{"formula": "S", "sg": "Pbam", "xc": "GGA-PBE", "remark": "doubtful: it includes the strain energy of another functional's geometry", "ΔE relative to P3221 [meV/atom]": 284.1}
{"formula": "SiO2", "sg": "I41/amd", "xc": "vdW-DF", "ΔE relative to P3221 [meV/atom]": 204.6}
{"formula": "alpha-PbO2-type GeO₂", "xc": "PET-OMat-S (machine-learned potential)", "ΔE relative to P3221 [meV/atom]": 38.17}
{"formula": "SnO2", "sg": "P3121", "xc": "rSCAN", "remark": "doubtful: it includes the strain energy of another functional's geometry", "ΔE relative to P3221 [meV/atom]": 0.01}
{"formula": "cubic Se", "sg": "Pm-3m, cubic", "xc": "GGA-PBE", "remark": "doubtful: it includes the strain energy of another functional's geometry", "ΔE relative to P3221 [meV/atom]": 163.5}
{"formula": "hexagonal HgTe", "sg": "P6₃/mmc, hexagonal", "xc": "r²SCAN", "remark": "doubtful: it includes the strain energy of another functional's geometry", "ΔE relative to P3221 [meV/atom]": 113.9}
{"formula": "beta-HgS", "sg": "F-43m, cubic", "xc": "PET-OMat-S (machine-learned potential)", "remark": "doubtful: it includes the strain energy of another functional's geometry", "ΔE relative to P3221 [meV/atom]": -4.09}